Task: estimate the DFT-HSE06 result for a cadmium–cadmium defect pair (Cd_Ga–Cd_Ga) in wurtzite gallium mononitride (charge +1, spin 3/2, about C1 symmetry, nucleus: Cd with 4 N at 2.11 to 2.19 Å, part of the defect, 2.14 Å from the atom with the most spin).
Answer: net spin within the atom's Voronoi cell 0.066 electrons, s-orbital spin population in the atom's PAW sphere -0.031 electrons, p contribution to the site's PAW-sphere spin magnetisation 0.038 electrons, d contribution to the site's PAW-sphere spin magnetisation 0.076 electrons and f-electron spin density integrated over the atomic PAW sphere 0.006 electrons

Q: What does HSE06 on r2SCAN geometries give for an O atom (neighbours Zn at 2.04 Å (which has 4 O), In at 2.15 Å (6 O), In at 2.17 Å (5 O), In at 2.42 Å (6 O); 3.99 Å from the defect) at an O vacancy holding one H (charge +1; as H on metal; the missing O was bonded to 3 In; nearest metals In at 2.1 Å, In at 2.2 Å, In at 2.5 Å, Zn at 3.1 Å and Zn at 3.1 Å) in amorphous In-Zn oxide (In:Zn = 2:1) (remark: such values missed their lab check; a learned potential made the glass)?
A: The C_Q(¹⁷O) is 1.63 MHz and the quadrupole asymmetry parameter η is 0.89.

Q: What does r2SCAN+rVV10 give for the ligand transfer F* + AlCl(CH3)2 → CH3* + AlFCl(CH3), which hands CH3 to a top Hf atom (originally bonded to 6 F; already with 2 CH3 in place of as many F) on HfF4(100) slab (1.52 nm² supercell) (remark: not checked against measurements)?
A: The energy of adsorption before the reaction step (negative if bound) is -1.60 eV and the reaction energy with the surface in its lowest-energy configuration found, separated reactants to separated products is 1.12 eV.

Q: What does PBE0-D3(BJ)/SMD//B3LYP-D4 with no outer waters give for the aqueous conversion of [Hf(C5H7NO4)(OH)2(H2O)2] (distorted pentagonal bipyramidal, singlet, ligand bound by 1 amine N and 2 carboxyl O) to [Hf(C5H8NO4)(OH)3(H2O)] (octahedral, singlet, ligand bound by 2 carboxyl O, protonated at amine N) (balanced by liquid water; ligand, in any protonation state: L-glutamate) (remark: not checked against measurements)?
A: The standard ΔG at 25 °C is 2.1 kJ/mol.

Q: What does rev-vdW-DF2 give for the band of the symmetric Co-C stretch of CH bonded to two C and Co (one mode per cell) at the reacting site after the step CoCp(CO)2 → Co(C5H5)(CO)* + CO* on bare Rh(111) surface (1.0 nm² surface cell) (remark: such values missed their lab check in r2SCAN+rVV10; the product may have lower forms)?
A: The harmonic frequency ω is 395 cm-1.

Q: What does r2SCAN+rVV10 give for the reaction O(g) → O(surface) on initially bare Ag(111), after adsorbing 10.4 O per nm² (0.86 nm² cell) (remark: this method missed its lab check; a rebuilt layer, which a real surface needn't reach)?
A: The ΔEr averaged over coverage from 0 to this value is -3.39 eV.

Q: What does DFT-HSE06 give for V_O in a-In-Ge-O (In:Ge = 5:1) (site-averaged value) (remark: a learned potential made the glass; not checked against measurements)?
A: The lowest single-hop barrier, charge +2, vacancy moving is 0.64 eV.

Q: What does RPBE//r2SCAN+rVV10 give for the reaction HF(g) → F(surface) + 1/2 H2(g) on initially clean Au(100) after adsorption of 11.9 F atoms per nm² (1.34 nm² supercell) (remark: r2SCAN+rVV10 missed its lab check; a rebuilt layer, which a real surface needn't reach)?
A: The ΔEr averaged over coverage from 0 to this value is 1.29 eV.